Computed values

[r2SCAN+rVV10] hydroxylated anatase TiO2(001), with 4.7 terminal OH per nm², reaction O-TiF3* + H2O → O-TiF2(OH)* + HF (co-reactant's ligand exchange; following O-H* + TiF4 → O-TiF3* + HF; the grafted Ti is bonded to one O and one OH of the surface), 1.28 nm² cell: net charge of the reacting Ti atom from Bader analysis of the transition state = 2.40 e, net charge of the reacting F atom from Bader analysis of the transition state = -0.78 e, net charge of the reacting O atom from Bader analysis of the transition state = -1.21 e, net charge of the reacting H atom from Bader analysis of the transition state = 0.72 e
[PW6B95-D3(BJ)//ωB97X-D3(BJ)] reaction in which gaseous WCl6 and Al(N(CH3)2)3 swap ligands to produce gaseous W(N(CH3)2)Cl5 and Al(N(CH3)2)2Cl (remark: not checked against measurements): ΔHTS (298 K, singlet, step 2 of 2, vs. separated reactants) = -44.4 kJ/mol
[RPBE on rescaled r2SCAN geometries] Cu2Al3 (space group No. 164), free-standing 0.82 nm thick (11-20) film, 4-layer slab at 300 K, current in the [0001] direction (remark: not checked against measurements): ballistic conductance per unit width = 5.70 G₀/nm, ballistic conductance per unit cross-sectional area = 0.529 ×10¹⁵ S/m², conductance per unit cross section relative to bulk in the ballistic limit = 0.862, electrical conductivity normalized to the bulk value for the same constant relaxation time = 0.703
[rev-vdW-DF2 with HSE06 band edges] MgZn3Se4 (space group P-43m), La on Mg's site, an ordered alloy, with the pure elements as reservoirs (remark: not checked against measurements): formation energy for EF in the middle of the band gap = -0.34 eV, stable charge state q at midgap EF = 1 e